Relaxed structures from a DFT study of interstitial Fe near the interface of Si4O5N2 on Si(001)

They can include metastable forms and reference structures, such as a clean host or a free molecule. Learned potentials proposed many of the starting structures, and made any amorphous part.

A periodic cell (FeH6N22O54Si154, charge +1, net moment 3 μB), relaxed in r2SCAN:
237
Lattice="11.5491 0 0 0 11.5491 0 -0.5436 -0.5228 28.8671" pbc="T T T"
O 10.828 7.281 0.133
O 0.4 11.318 0.283
O 3.312 11.289 0.317
Si 10.305 11.403 0.47
Si 2.306 3.451 0.61
Si 9.283 3.829 0.603
O 5.174 6.003 0.601
Si 4.607 7.519 0.641
Si 4.957 11.232 0.61
Si 5.303 3.277 0.798
Si 2.315 7.544 1.028
Si 9.331 7.464 1.003
Si 1.851 11.3 1.106
Fe -0.003 5.706 1.193
Si 9.577 1.768 1.809
O 5.587 8.064 1.82
Si 5.508 5.22 2.046
Si 2.027 5.398 2.043
Si 9.536 9.586 1.96
Si 5.521 1.445 2.11
Si 1.86 1.776 2.217
Si 9.284 5.516 2.251
Si 5.542 9.654 2.282
Si 1.819 9.379 2.379
Si 7.599 1.71 3.267
Si 11.373 1.848 3.398
Si 7.611 9.658 3.406
Si 7.355 5.621 3.493
Si 11.367 5.553 3.494
Si 11.334 9.438 3.508
Si 3.728 1.711 3.609
Si 3.75 5.548 3.596
Si 3.696 9.554 3.732
Si 7.499 7.632 4.747
Si 7.595 -0.065 4.835
Si 7.503 3.63 4.756
Si 11.348 7.509 4.841
Si 11.372 11.439 4.777
Si 3.718 3.641 4.945
Si 11.371 3.671 4.873
Si 3.709 7.53 4.91
Si 3.657 11.441 5.042
Si 9.492 -0.112 6.202
Si 1.749 3.675 6.245
Si 5.658 3.651 6.247
Si 9.416 3.684 6.188
Si 1.736 7.531 6.207
Si 9.408 7.533 6.171
Si 5.646 7.561 6.225
Si 1.68 11.43 6.247
Si 5.665 11.421 6.231
Si 1.718 9.478 7.545
Si 9.453 9.482 7.533
Si 5.635 1.75 7.619
Si 1.729 1.771 7.618
Si 9.461 1.779 7.591
Si 1.751 5.62 7.589
Si 5.656 5.617 7.571
Si 9.426 5.62 7.559
Si 5.625 9.489 7.579
Si 3.683 1.748 8.934
Si 3.704 5.629 8.93
Si 11.363 5.627 8.94
Si 3.653 9.498 8.888
Si 7.547 9.492 8.932
Si 11.37 9.486 8.918
Si 7.546 1.748 8.966
Si 11.375 1.774 8.972
Si 7.541 5.624 8.967
Si -0.164 -0.163 10.329
Si 3.665 -0.168 10.301
Si 7.534 -0.163 10.346
Si -0.164 3.692 10.307
Si 3.692 3.674 10.273
Si 7.53 3.676 10.293
Si -0.162 7.585 10.283
Si 3.668 7.595 10.265
Si 7.541 7.58 10.294
Si 9.448 3.643 11.631
Si 1.78 3.658 11.649
Si 5.605 3.684 11.643
Si 9.474 7.606 11.64
Si 5.591 7.661 11.621
Si 1.772 -0.17 11.704
Si 5.571 -0.16 11.68
Si 9.469 -0.156 11.7
Si 1.758 7.56 11.667
Si 9.492 5.614 12.853
Si 5.545 5.697 12.859
Si 5.571 1.759 13.033
Si 1.766 5.588 12.974
Si 1.757 1.757 13.074
Si 9.456 1.761 13.071
Si 1.814 9.462 13.093
Si 5.624 9.523 13.125
Si 9.461 9.493 13.088
Si 7.525 5.778 14.051
Si -0.202 5.44 14.26
Si 3.703 5.676 14.323
Si 7.491 1.726 14.393
Si -0.141 9.422 14.412
Si -0.171 1.711 14.455
Si 3.682 1.814 14.454
Si 3.723 9.46 14.542
Si 7.567 9.626 14.525
Si 7.338 3.862 15.295
Si -0.113 7.367 15.538
Si 7.536 7.551 15.6
Si -0.171 -0.235 15.822
Si 3.745 -0.1 15.832
Si -0.25 3.616 15.846
Si 3.622 3.811 15.762
Si 3.74 7.476 15.889
Si 7.636 -0.014 16.066
Si 9.081 3.862 16.753
Si 5.635 4.445 16.813
Si 9.497 7.088 16.78
Si 1.69 6.886 16.947
Si 1.758 0.168 17.044
Si 5.787 6.798 16.957
H 1.742 1.667 17.062
Si 1.712 4.377 17.078
Si 5.597 -0.044 17.318
N 9.3 5.432 17.415
Si 9.695 -0.034 17.488
O 8.32 2.761 17.783
O 1.37 7.853 18.248
O 5.377 10.107 18.217
N 5.672 1.342 18.436
O 6.058 3.953 18.359
N 9.788 7.636 18.421
O 10.256 1.131 18.538
O 6.288 6.972 18.516
O 9.491 10.24 18.474
Si 6.921 2.599 18.615
O 1.99 3.709 18.561
Si 9.718 6.007 18.948
Si 1.857 -0.057 19.382
Si 9.399 8.937 19.427
O 11.149 5.438 19.462
N 3.575 -0.104 19.622
O 3.422 8.667 19.573
Si 4.439 9.936 19.558
Si 1.814 8.376 19.707
Si 4.56 1.318 19.793
Si 7.149 7.057 19.887
Si 10.881 1.329 20.042
N 1.06 1.485 19.968
Si 1.939 3.035 20.038
N 7.81 8.66 20.015
O 7.432 2.316 20.117
N 8.5 5.919 20.125
N 1.199 9.992 20.095
N 3.503 2.522 20.573
O 1.369 7.097 20.695
O 7.577 -0.307 20.811
Si 0.463 5.694 20.817
O 10.375 9.026 20.777
O 5.422 9.701 20.82
O 10.597 -0.002 20.904
O 10.175 2.509 20.916
H 6.164 6.829 20.945
O 1.344 4.292 20.985
Si 7.027 9.742 21.066
Si 7.071 1.181 21.24
Si -0.11 10.204 21.195
N 5.39 1.157 21.348
Si 9.027 5.635 21.726
N 10.764 5.854 22.033
H 2.924 0.517 22.092
Si 3.9 1.609 22.068
O 8.635 4.152 22.24
Si 9.272 2.672 22.276
O 8.024 1.642 22.465
O 8.114 6.677 22.57
O 7.327 9.264 22.602
O 0.486 10.416 22.706
O 5.637 7.424 23.345
Si 7.227 7.807 23.297
O 3.966 2.05 23.64
O 10.186 2.468 23.595
H 1.329 4.759 23.727
Si 10.98 6.143 23.714
O 10.825 7.73 24.07
Si 0.981 10.924 24.187
H 7.081 4.375 24.273
N 0.87 5.43 24.33
O 3.207 8.081 24.322
O 2.497 -0.054 24.359
O 9.674 5.526 24.476
O 0.056 0.595 24.72
Si 4.691 7.5 24.654
Si 3.578 1.04 24.891
N 7.829 7.736 24.905
Si 10.438 1.678 24.974
N 7.109 4.942 25.11
N 0.868 9.502 25.136
O 4.586 6.003 25.323
Si 8.377 6.076 25.275
Si 10.901 8.762 25.32
O 4.893 0.252 25.414
O 9.773 9.91 25.395
Si 2.187 8.512 25.532
O 9.145 0.903 25.561
N 5.362 8.594 25.802
Si 1.374 5.553 25.973
Si 7.041 8.813 26.006
N 7.254 10.527 26.002
O 3.018 1.967 26.095
O 10.812 2.783 26.101
Si 5.73 5.124 26.1
O 1.796 7.09 26.221
Si 8.876 10.998 26.212
O 2.503 4.488 26.442
Si 5.917 -0.108 26.633
O 2.956 9.377 26.648
N 5.136 3.643 26.742
O 10.849 7.933 26.715
N 8.843 6.129 26.919
Si 3.445 3.271 26.982
N 0.012 5.272 27.026
Si 4.448 9.081 27.156
O 6.488 1.261 27.28
Si -0.369 3.634 27.4
O 6.268 6.003 27.372
Si 10.422 6.521 27.362
O 7.434 8.362 27.528
O 9.228 10.999 27.805
Si 6.162 2.747 27.862
Si 7.584 6.776 27.901
N 5.102 10.511 27.869
O 0.799 2.824 28.156
O 4.376 7.859 28.198
O 7.612 3.37 28.278
H 1.212 7.225 28.545
O 10.088 3.79 28.621
N 3.292 2.911 28.689

A periodic cell (FeH6N22O54Si154, net moment 2 μB), relaxed in r2SCAN:
237
Lattice="11.5491 0 0 0 11.5491 0 -0.5436 -0.5228 28.8671" pbc="T T T"
O 10.964 7.175 0.123
Fe 1.31 5.871 0.189
O 0.41 11.389 0.297
O 3.313 11.361 0.337
Si 2.115 3.657 0.423
Si 10.319 11.431 0.499
Si 9.336 3.801 0.587
O 5.162 6.037 0.631
Si 4.951 11.263 0.639
Si 4.653 7.568 0.732
Si 5.172 3.287 0.799
Si 9.512 7.412 1.006
Si 1.854 11.466 1.132
Si 2.428 7.623 1.338
Si 9.565 1.777 1.843
O 5.76 8.118 1.79
Si 9.593 9.569 1.948
Si 5.487 1.479 2.132
Si 5.471 5.213 2.055
Si 1.834 1.995 2.163
Si 9.404 5.498 2.252
Si 5.59 9.689 2.296
Si 1.789 5.646 2.356
Si 1.819 9.551 2.414
Si 7.581 1.736 3.277
Si 11.38 1.902 3.41
Si 7.399 5.609 3.427
Si 7.662 9.672 3.406
Si 11.345 9.489 3.544
Si 3.678 1.761 3.601
Si 3.725 5.561 3.604
Si 11.344 5.611 3.591
Si 3.725 9.57 3.739
Si 7.512 7.625 4.718
Si 11.376 -0.058 4.794
Si 7.608 -0.046 4.835
Si 7.511 3.659 4.758
Si 11.37 3.7 4.921
Si 3.728 7.532 4.917
Si 11.334 7.563 4.895
Si 3.66 -0.076 5.028
Si 3.74 3.666 4.965
Si 5.669 -0.1 6.223
Si 9.495 -0.07 6.215
Si 9.411 3.703 6.21
Si 1.75 7.553 6.214
Si 5.665 7.585 6.219
Si 9.389 7.577 6.193
Si 1.692 -0.102 6.252
Si 1.766 3.689 6.26
Si 5.674 3.668 6.258
Si 9.439 9.521 7.546
Si 1.741 1.785 7.627
Si 5.653 1.767 7.626
Si 9.457 1.805 7.616
Si 1.757 5.639 7.595
Si 5.664 5.64 7.569
Si 9.424 5.649 7.565
Si 1.722 9.496 7.551
Si 5.633 9.513 7.571
Si 3.695 1.76 8.937
Si 3.711 5.643 8.929
Si 11.365 5.642 8.941
Si 3.661 9.512 8.885
Si 7.54 9.525 8.944
Si 11.367 9.503 8.918
Si -0.167 1.787 8.978
Si 7.547 1.76 8.988
Si 7.541 5.643 8.973
Si -0.164 -0.151 10.332
Si 3.67 -0.158 10.302
Si -0.163 3.706 10.309
Si 3.696 3.686 10.273
Si 7.529 3.694 10.299
Si -0.165 7.599 10.281
Si 3.671 7.607 10.262
Si 7.538 7.6 10.293
Si 7.53 -0.147 10.366
Si 1.782 3.666 11.648
Si 5.603 3.694 11.648
Si 9.447 3.651 11.632
Si 9.471 7.615 11.637
Si 5.589 7.67 11.622
Si 1.774 -0.164 11.702
Si 5.566 -0.151 11.69
Si 9.47 -0.149 11.707
Si 1.757 7.566 11.66
Si 9.488 5.623 12.852
Si 5.542 5.706 12.861
Si 5.565 1.768 13.035
Si 1.763 5.595 12.971
Si 1.754 1.762 13.071
Si 9.452 1.769 13.071
Si 1.813 9.464 13.086
Si 5.619 9.526 13.127
Si 9.458 9.495 13.087
Si 7.522 5.78 14.052
Si -0.207 5.44 14.257
Si 3.698 5.68 14.321
Si 7.486 1.727 14.391
Si -0.142 9.414 14.402
Si -0.176 1.71 14.451
Si 3.677 1.816 14.452
Si 3.716 9.458 14.538
Si 7.562 9.622 14.522
Si 7.331 3.861 15.292
Si -0.12 7.363 15.537
Si 7.532 7.551 15.605
Si -0.181 -0.246 15.807
Si 3.735 -0.104 15.824
Si -0.259 3.613 15.843
Si 3.612 3.811 15.756
Si 3.734 7.476 15.888
Si 7.623 -0.02 16.058
Si 9.07 3.855 16.751
Si 5.624 4.445 16.805
Si 9.491 7.081 16.782
Si 1.684 6.879 16.94
Si 1.744 0.164 17.03
Si 5.779 6.796 16.956
H 1.728 1.663 17.055
Si 1.704 4.374 17.072
Si 5.583 -0.056 17.31
N 9.288 5.424 17.415
Si 9.68 -0.062 17.465
O 8.307 2.754 17.784
O 1.36 7.841 18.242
O 5.37 10.098 18.217
N 5.649 1.335 18.421
O 6.043 3.948 18.352
N 9.779 7.623 18.426
O 10.252 1.098 18.509
O 6.274 6.96 18.519
O 9.467 10.222 18.464
Si 6.901 2.591 18.602
O 1.984 3.706 18.555
Si 9.704 5.994 18.95
Si 1.842 -0.07 19.363
Si 9.384 8.925 19.427
O 11.137 5.426 19.457
N 3.559 -0.12 19.61
O 3.412 8.653 19.569
Si 4.428 9.923 19.555
Si 1.803 8.364 19.699
Si 4.538 1.305 19.78
N 1.045 1.476 19.948
Si 7.135 7.041 19.891
Si 10.867 1.313 20.011
Si 1.925 3.024 20.028
N 7.798 8.642 20.019
O 7.396 2.301 20.106
N 8.485 5.903 20.126
N 1.184 9.98 20.074
N 3.486 2.508 20.565
O 1.356 7.086 20.688
O 7.559 -0.327 20.801
O 10.121 2.503 20.83
Si 0.449 5.682 20.814
O 10.362 9.024 20.774
O 5.409 9.682 20.819
O 10.602 -0.004 20.906
H 6.149 6.811 20.948
O 1.326 4.276 20.978
Si 7.014 9.722 21.071
Si 7.039 1.158 21.223
Si -0.112 10.193 21.189
N 5.362 1.124 21.331
Si 9.013 5.623 21.729
N 10.749 5.846 22.023
H 2.881 0.51 22.076
Si 3.879 1.584 22.059
Si 9.247 2.642 22.212
O 8.633 4.133 22.233
O 7.987 1.634 22.441
O 8.102 6.668 22.572
O 7.322 9.252 22.607
O 0.512 10.372 22.689
Si 7.232 7.8 23.322
O 5.644 7.416 23.379
O 10.216 2.346 23.459
O 3.978 2.003 23.631
Si 10.962 6.155 23.702
H 1.153 4.626 23.781
O 10.81 7.744 24.029
Si 1.016 10.872 24.174
H 7.059 4.364 24.305
N 0.852 5.437 24.309
O 2.535 -0.11 24.354
O 3.232 8.064 24.351
O 9.665 5.529 24.467
O 0.084 0.542 24.679
Si 4.714 7.491 24.703
Si 3.611 0.993 24.894
Si 10.458 1.625 24.877
N 7.84 7.729 24.927
N 7.108 4.934 25.138
N 0.883 9.457 25.131
Si 8.376 6.062 25.294
Si 10.911 8.728 25.32
O 4.937 0.223 25.414
O 4.608 6.003 25.378
O 9.794 9.877 25.45
O 9.184 0.872 25.532
Si 2.202 8.479 25.555
N 5.381 8.586 25.849
O 10.841 2.841 25.859
Si 1.387 5.512 25.943
N 7.277 10.516 26.046
O 3.062 1.919 26.093
Si 7.062 8.799 26.055
Si 5.747 5.117 26.158
O 1.806 7.045 26.22
Si 8.901 10.991 26.241
O 2.514 4.432 26.336
Si 5.936 -0.112 26.668
O 10.884 7.828 26.667
O 2.958 9.36 26.664
N 5.136 3.637 26.766
N 8.862 6.084 26.926
Si 3.444 3.247 26.968
N 0.064 5.165 27.067
Si 4.448 9.075 27.198
O 6.491 1.268 27.316
Si -0.381 3.46 27.297
O 6.307 5.996 27.42
Si 10.441 6.441 27.366
O 7.482 8.332 27.561
O 9.245 11.036 27.828
O 0.762 2.519 27.938
Si 6.107 2.737 27.935
N 5.101 10.513 27.895
Si 7.643 6.747 27.957
O 4.335 7.849 28.226
O 9.987 3.516 28.378
O 7.49 3.41 28.458
N 3.198 2.969 28.664
H 1.386 6.894 28.705

A periodic cell (FeH6N22O54Si154, charge -1, net moment 1 μB), relaxed in r2SCAN:
237
Lattice="11.5491 0 0 0 11.5491 0 -0.5436 -0.5228 28.8671" pbc="T T T"
O 11.044 7.274 0.124
O 0.406 11.352 0.307
O 3.308 11.358 0.312
O 6.858 6.853 0.404
Si 10.307 11.404 0.501
Si 9.292 3.848 0.558
Si 5.261 7.232 0.578
Si 4.947 11.26 0.62
Si 2.194 3.547 0.659
Si 5.294 3.459 0.801
Si 9.573 7.489 0.907
Fe 3.79 5.588 0.984
Si 2.404 7.429 0.97
Si 1.86 11.307 1.119
Si 9.552 1.792 1.8
O 5.381 8.062 1.993
Si 9.622 9.562 1.964
Si 5.489 1.548 2.064
Si 1.663 5.496 2.051
Si 1.859 1.8 2.224
Si 9.348 5.576 2.176
Si 5.536 5.225 2.278
Si 1.91 9.323 2.306
Si 5.52 9.659 2.291
Si 7.579 1.74 3.25
Si 7.643 9.645 3.347
Si 11.361 1.861 3.391
Si 11.316 5.529 3.448
Si 3.561 5.595 3.515
Si 7.466 5.637 3.519
Si 11.424 9.44 3.481
Si 3.723 1.764 3.607
Si 3.698 9.607 3.751
Si 7.523 7.658 4.742
Si 7.59 -0.07 4.786
Si 7.524 3.644 4.764
Si 11.366 7.5 4.804
Si 11.404 11.438 4.756
Si 3.686 3.714 4.908
Si 11.38 3.679 4.874
Si 3.698 7.545 4.869
Si 3.652 -0.056 5.045
Si 5.673 -0.114 6.21
Si 9.496 -0.105 6.159
Si 1.748 3.682 6.25
Si 5.64 3.686 6.21
Si 9.43 3.686 6.192
Si 1.741 7.542 6.189
Si 5.641 7.57 6.187
Si 9.432 7.555 6.154
Si 1.681 -0.086 6.255
Si 9.431 5.637 7.545
Si 1.714 9.491 7.529
Si 9.458 9.5 7.516
Si 1.726 1.79 7.633
Si 5.631 1.776 7.587
Si 9.466 1.775 7.578
Si 1.749 5.636 7.581
Si 5.653 5.637 7.553
Si 5.618 9.496 7.552
Si 3.689 1.759 8.927
Si 7.54 1.762 8.944
Si 3.703 5.641 8.919
Si 11.361 5.641 8.935
Si 3.65 9.508 8.873
Si 7.543 9.503 8.909
Si 11.368 9.506 8.91
Si 11.367 1.781 8.976
Si 7.54 5.639 8.951
Si -0.17 -0.153 10.331
Si 3.661 -0.16 10.292
Si 7.523 -0.152 10.329
Si -0.173 3.704 10.304
Si 3.691 3.685 10.267
Si 7.528 3.688 10.278
Si -0.17 7.602 10.276
Si 3.663 7.606 10.258
Si 7.536 7.594 10.282
Si 1.775 3.666 11.643
Si 5.603 3.692 11.636
Si 9.438 3.653 11.629
Si 9.466 7.619 11.636
Si 5.586 7.669 11.614
Si 1.768 -0.161 11.702
Si 5.565 -0.154 11.672
Si 9.455 -0.146 11.695
Si 1.75 7.571 11.662
Si 9.482 5.625 12.851
Si 5.54 5.704 12.855
Si 5.562 1.765 13.028
Si 1.755 5.596 12.969
Si 1.748 1.765 13.074
Si 9.442 1.769 13.07
Si 1.804 9.471 13.093
Si 5.615 9.531 13.122
Si 9.448 9.504 13.089
Si 7.517 5.783 14.053
Si -0.213 5.447 14.262
Si 3.693 5.681 14.317
Si 7.477 1.73 14.397
Si -0.153 9.429 14.415
Si -0.184 1.718 14.456
Si 3.673 1.819 14.454
Si 3.712 9.468 14.541
Si 7.553 9.634 14.53
Si 7.322 3.866 15.297
Si -0.127 7.371 15.544
Si 7.527 7.557 15.601
Si -0.188 -0.227 15.829
Si 3.731 -0.094 15.838
Si 3.605 3.817 15.76
Si -0.269 3.621 15.853
Si 3.729 7.48 15.883
Si 7.612 -0.007 16.081
Si 9.056 3.862 16.764
Si 5.616 4.455 16.81
Si 9.482 7.09 16.789
Si 1.682 6.887 16.947
Si 5.775 6.808 16.957
Si 1.743 0.176 17.052
H 1.728 1.675 17.067
Si 1.699 4.376 17.089
Si 5.569 -0.037 17.344
N 9.273 5.434 17.42
Si 9.674 -0.034 17.498
O 8.288 2.768 17.8
O 1.376 7.859 18.245
O 5.351 10.115 18.243
O 6.027 3.962 18.36
N 9.765 7.634 18.43
N 5.634 1.35 18.462
O 6.271 6.988 18.514
O 9.473 10.233 18.475
O 10.228 1.122 18.559
Si 6.886 2.608 18.63
O 1.982 3.705 18.571
Si 9.682 6.005 18.959
Si 1.835 -0.057 19.391
Si 9.377 8.935 19.439
O 11.117 5.436 19.459
O 3.409 8.667 19.605
Si 4.424 9.939 19.594
N 3.55 -0.105 19.651
Si 1.798 8.374 19.713
Si 4.526 1.322 19.832
Si 7.119 7.067 19.901
N 1.032 1.485 19.975
N 7.787 8.67 20.024
Si 10.853 1.321 20.065
O 7.383 2.336 20.136
Si 1.909 3.037 20.055
N 8.458 5.917 20.125
N 1.173 9.988 20.079
N 3.466 2.523 20.609
O 1.336 7.095 20.688
O 7.547 -0.287 20.803
Si 0.415 5.698 20.828
O 10.361 9.023 20.778
O 5.416 9.709 20.849
O 10.591 -0.01 20.933
O 10.133 2.501 20.921
H 6.116 6.837 20.938
O 1.301 4.293 20.987
Si 7.026 9.753 21.098
Si -0.116 10.189 21.21
Si 7.035 1.191 21.257
N 5.355 1.163 21.382
Si 8.981 5.657 21.741
N 10.713 5.867 22.021
H 2.893 0.512 22.122
Si 3.865 1.609 22.118
O 8.599 4.163 22.236
Si 9.236 2.682 22.289
O 7.983 1.656 22.477
O 8.081 6.732 22.54
O 7.379 9.307 22.623
O 0.529 10.37 22.694
O 5.638 7.552 23.332
Si 7.245 7.852 23.352
O 10.146 2.457 23.593
O 3.919 2.044 23.69
H 1.206 4.74 23.686
Si 10.919 6.189 23.711
O 10.792 7.793 23.981
H 7.241 4.311 24.124
Si 0.973 10.884 24.2
N 0.825 5.475 24.267
O 3.189 8.141 24.32
O 2.471 -0.052 24.412
O 9.63 5.59 24.492
O 0.001 0.543 24.636
Si 4.669 7.528 24.634
N 7.118 4.878 24.948
Si 3.565 1.024 24.959
Si 10.422 1.642 24.964
N 7.818 7.73 24.953
O 4.538 5.955 25.096
N 0.845 9.481 25.16
Si 10.864 8.736 25.309
O 4.893 0.224 25.412
Si 8.318 6.045 25.373
O 9.762 9.906 25.413
O 9.131 0.885 25.58
Si 2.173 8.498 25.558
N 5.321 8.56 25.849
Si 5.713 5.107 25.881
Si 1.316 5.536 25.92
O 10.924 2.727 26.032
Si 7.009 8.751 26.107
N 7.234 10.491 26.059
O 3.055 1.925 26.21
O 1.786 7.055 26.182
Si 8.856 10.974 26.245
O 2.466 4.451 26.281
O 10.805 7.823 26.626
Si 5.896 -0.128 26.663
N 5.107 3.692 26.688
O 2.93 9.319 26.712
O 6.317 6.144 26.927
Si 3.42 3.34 26.962
N -0.006 5.211 26.972
N 8.793 6.05 27.01
Si 4.428 9.024 27.23
O 6.409 1.282 27.296
Si -0.371 3.586 27.367
Si 10.402 6.441 27.396
O 7.381 8.321 27.619
Si 6.108 2.797 27.836
O 9.235 10.997 27.828
N 5.073 10.501 27.885
O 0.816 2.805 28.14
Si 7.453 6.699 28.07
O 7.528 3.403 28.319
O 4.34 7.884 28.353
O 10.01 3.581 28.455
H 1.399 7.299 28.493
N 3.229 3.211 28.734

A periodic cell (FeH6N22O54Si154, charge -2, net moment 2 μB), relaxed in r2SCAN:
237
Lattice="11.5491 0 0 0 11.5491 0 -0.5436 -0.5228 28.8671" pbc="T T T"
O 10.93 7.273 0.127
O 0.4 11.351 0.295
O 3.298 11.394 0.282
Si 10.304 11.399 0.503
Si 9.295 3.824 0.56
Si 4.956 7.277 0.636
Si 4.936 11.327 0.615
Si 2.196 3.574 0.68
Si 5.282 3.459 0.78
O 6.516 6.567 0.755
Si 2.301 7.407 0.986
Si 9.485 7.418 0.966
Si 1.857 11.328 1.113
Fe 3.724 5.524 1.167
Si 9.554 1.776 1.805
Si 5.887 5.4 1.84
Si 9.568 9.547 1.946
Si 1.553 5.493 2.007
O 5.179 8.183 1.978
Si 5.48 1.591 2.081
Si 1.856 1.817 2.222
Si 9.349 5.506 2.237
Si 1.896 9.337 2.296
Si 5.465 9.746 2.3
Si 7.575 1.726 3.25
Si 7.6 9.631 3.338
Si 11.361 1.861 3.393
Si 3.609 5.627 3.386
Si 11.329 5.53 3.494
Si 11.4 9.433 3.457
Si 3.71 1.797 3.618
Si 7.443 5.568 3.558
Si 3.66 9.65 3.774
Si 7.503 7.631 4.729
Si 11.377 11.431 4.747
Si 7.571 -0.086 4.785
Si 7.514 3.6 4.797
Si 3.687 7.542 4.822
Si 11.355 7.513 4.816
Si 11.368 3.669 4.892
Si 3.707 3.784 4.861
Si 3.627 -0.017 5.06
Si 9.413 7.557 6.149
Si 5.654 -0.111 6.212
Si 9.477 -0.11 6.159
Si 1.766 3.709 6.221
Si 5.623 3.683 6.217
Si 9.421 3.675 6.208
Si 1.746 7.552 6.173
Si 5.616 7.567 6.167
Si 1.655 -0.077 6.255
Si 5.643 5.641 7.543
Si 9.423 5.639 7.539
Si 1.711 9.495 7.522
Si 5.607 9.492 7.541
Si 9.445 9.498 7.512
Si 1.718 1.813 7.612
Si 5.617 1.775 7.592
Si 9.453 1.767 7.583
Si 1.742 5.648 7.567
Si 3.673 1.76 8.923
Si 7.527 1.763 8.946
Si 3.694 5.647 8.912
Si 7.53 5.646 8.944
Si 11.357 5.648 8.927
Si 3.644 9.51 8.871
Si 7.531 9.507 8.903
Si 11.362 9.509 8.902
Si 11.362 1.792 8.967
Si 3.653 -0.157 10.291
Si 7.514 -0.152 10.326
Si -0.174 -0.144 10.321
Si -0.18 3.713 10.299
Si 3.68 3.69 10.259
Si 7.519 3.694 10.272
Si -0.174 7.606 10.271
Si 3.656 7.607 10.255
Si 7.529 7.599 10.277
Si 1.768 3.672 11.636
Si 5.594 3.699 11.625
Si 9.431 3.661 11.62
Si 9.461 7.628 11.625
Si 5.581 7.676 11.606
Si 1.76 -0.156 11.696
Si 5.558 -0.149 11.668
Si 9.451 -0.139 11.686
Si 1.746 7.577 11.652
Si 9.477 5.634 12.842
Si 5.535 5.709 12.845
Si 5.555 1.774 13.018
Si 1.75 5.604 12.96
Si 1.744 1.772 13.068
Si 9.437 1.776 13.063
Si 1.799 9.476 13.083
Si 5.608 9.537 13.117
Si 9.443 9.512 13.083
Si 7.511 5.79 14.047
Si -0.216 5.458 14.255
Si 3.69 5.691 14.311
Si 7.472 1.741 14.39
Si 3.673 1.83 14.447
Si -0.155 9.437 14.408
Si -0.189 1.728 14.451
Si 3.704 9.476 14.537
Si 7.549 9.641 14.526
Si 7.318 3.875 15.295
Si -0.13 7.38 15.536
Si 7.518 7.563 15.594
Si -0.194 -0.218 15.82
Si 3.732 -0.084 15.829
Si -0.267 3.635 15.844
Si 3.607 3.826 15.754
Si 3.723 7.49 15.878
Si 7.616 -0.001 16.067
Si 9.059 3.874 16.752
Si 5.616 4.465 16.806
Si 9.477 7.105 16.772
Si 5.77 6.812 16.948
Si 1.678 6.894 16.932
Si 1.74 0.19 17.037
H 1.716 1.687 17.076
Si 1.698 4.393 17.07
Si 5.576 -0.026 17.325
N 9.272 5.447 17.413
Si 9.675 -0.02 17.486
O 8.297 2.784 17.805
O 1.371 7.873 18.234
O 5.361 10.13 18.239
O 6.027 3.972 18.362
N 9.767 7.648 18.422
N 5.644 1.357 18.458
O 6.271 7 18.512
O 9.479 10.254 18.482
O 10.23 1.132 18.56
Si 6.891 2.621 18.622
O 1.982 3.721 18.561
Si 9.689 6.019 18.943
Si 1.839 -0.044 19.372
O 11.123 5.448 19.45
Si 9.385 8.949 19.428
N 3.554 -0.093 19.646
O 3.414 8.681 19.595
Si 4.428 9.954 19.579
Si 1.802 8.388 19.695
Si 4.533 1.333 19.817
Si 7.127 7.079 19.885
N 1.039 1.498 19.97
Si 1.916 3.05 20.038
N 7.795 8.681 20.021
Si 10.862 1.332 20.057
O 7.387 2.348 20.133
N 8.47 5.932 20.119
N 1.18 10.001 20.072
N 3.474 2.537 20.597
O 1.349 7.109 20.679
O 7.553 -0.277 20.809
Si 0.432 5.712 20.808
O 10.365 9.036 20.776
O 5.416 9.72 20.84
O 10.604 0.006 20.94
O 10.142 2.512 20.916
H 6.135 6.85 20.936
O 1.311 4.306 20.979
Si 7.024 9.764 21.082
Si -0.107 10.2 21.201
Si 7.038 1.205 21.25
N 5.359 1.172 21.375
Si 8.998 5.666 21.726
N 10.731 5.888 22.007
H 2.892 0.53 22.112
Si 3.867 1.623 22.102
O 8.614 4.175 22.23
Si 9.244 2.691 22.28
O 7.987 1.67 22.473
O 8.092 6.728 22.544
O 7.361 9.309 22.614
O 0.537 10.368 22.691
O 5.643 7.521 23.344
Si 7.243 7.853 23.33
O 10.158 2.465 23.583
O 3.927 2.057 23.676
H 1.191 4.702 23.706
Si 10.954 6.194 23.69
O 10.815 7.785 24.018
H 7.165 4.365 24.189
Si 0.994 10.893 24.187
N 0.85 5.478 24.259
O 3.221 8.144 24.332
O 2.494 -0.051 24.395
O 9.652 5.57 24.439
O 0.03 0.558 24.626
Si 4.697 7.54 24.662
Si 3.582 1.034 24.944
N 7.834 7.742 24.931
Si 10.453 1.662 24.956
N 7.123 4.931 25.023
O 4.584 6.002 25.216
N 0.876 9.495 25.159
Si 8.373 6.071 25.31
Si 10.9 8.75 25.33
O 4.91 0.228 25.389
O 9.788 9.913 25.419
O 9.168 0.899 25.578
Si 2.197 8.505 25.563
Si 1.334 5.539 25.917
N 5.361 8.585 25.852
O 10.958 2.756 26.012
Si 5.734 5.123 25.994
N 7.263 10.506 26.035
Si 7.045 8.782 26.078
O 3.069 1.925 26.198
O 1.798 7.061 26.172
Si 8.884 10.993 26.243
O 2.479 4.449 26.255
Si 5.918 -0.118 26.639
N 5.115 3.677 26.688
O 10.851 7.863 26.667
O 2.958 9.318 26.719
N 8.849 6.092 26.936
Si 3.422 3.34 26.965
N 0.013 5.227 26.978
O 6.477 1.283 27.23
O 6.301 6.065 27.173
Si 4.462 9.049 27.236
Si -0.36 3.593 27.373
Si 10.441 6.466 27.401
O 7.435 8.321 27.587
Si 6.102 2.755 27.839
O 9.234 11.003 27.826
N 5.093 10.531 27.879
Si 7.579 6.708 27.976
O 0.813 2.81 28.148
O 7.508 3.394 28.344
O 4.428 7.866 28.308
O 9.975 3.594 28.407
H 1.295 7.258 28.503
N 3.218 3.224 28.717
